Computed values

* 2H-aluminum nitride, substitutional vanadium impurity at the Al site, charge -1, spin 3/2, about C1 symmetry, nucleus: N with 3 Al at 1.83 to 1.85 Å and 1 V at 2.07 Å, 2.07 Å from the atom with the most spin: r²SCAN on HSE06 geometries (remark: in a test radical the isotropic part was over 25% off the all-electron value) isotropic ¹⁴N hfcc -0.65 MHz, dipolar hyperfine coupling T of ¹⁴N (A∥ = A_iso + 2T) -0.57 MHz